| Compound | Symmetry | System | Theory | Remark | Principal ¹⁴N hyperfine value (smallest in size) [MHz] | Principal ¹⁴N hyperfine value (middle in size) [MHz] | Principal ¹⁴N hyperfine value (largest in size) [MHz] | Core-polarization part of the isotropic ¹⁴N hyperfine coupling [MHz] |
|---|---|---|---|---|---|---|---|---|
| w-AlN | - | substitutional Si impurity at the Al site, charge 0, spin 1/2, about Cs symmetry, nucleus: N with 1 Si at 1.81 Å and 3 Al at 1.90 to 1.92 Å, 1.81 Å from the atom with the most spin | HSE06 hybrid DFT | this charge is never the stable one | 35.8 | 36.0 | 39.8 | -0.42 |
| beta-Si3N4 | P63/m | vacancy of N next to interstitial H, charge +1, spin 1/2, on the N site with 3 Si at a mean 1.73 Å, about Cs symmetry, nucleus: N with 3 Si at 1.71 to 1.74 Å, 3.8 Å from the atom with the most spin, mean of 2 alike | HSE06 hybrid DFT | this charge is never the stable one | 6.45 | 6.56 | 10.4 | -1.04 |
| wurtzite GaN | - | substitutional Mn impurity at the Ga site, charge +2, spin 1, about C3v symmetry, nucleus: N with 1 Mn at 1.81 Å and 3 Ga at 2.04 Å, 1.81 Å from the atom with the most spin, mean of 4 alike | HSE06 hybrid DFT | - | -0.71 | -0.88 | -8.39 | 2.41 |
| sinoite (N₂OSi₂) | - | defect pair of a missing O atom and a missing Si atom, charge 0, spin 1, about C1 symmetry, nucleus: N with 2 Si at 1.70 to 1.71 Å, 3.0 Å from the atom with the most spin | HSE06 hybrid DFT | the ground state is unsure | 3.87 | 5.64 | 56.1 | -17.4 |